When Pb7Sb2F20 [C2/m] is calculated with r2SCAN+rVV10 (remark: without LO-TO splitting), the ω$_{max}$(Γ) is 540 cm-1.

When triclinic CaMg$_5$Ta$_2$O$_2$N$_6$ [#1] is calculated with DFT (r2SCAN) (remark: without LO-TO splitting), the ω$_{max}$(Γ) is 830 cm-1.

When monoclinic LiTiOF$_3$ [#7] is calculated with r2SCANh (remark: without LO-TO splitting), the ω$_{max}$(Γ) is 898 cm-1.

When rhombohedral AgHg$_3$Ti$_3$NbO$_{12}$ [#146] is calculated with r2SCANh (remark: without LO-TO splitting), the ω$_{max}$(Γ) is 811 cm-1.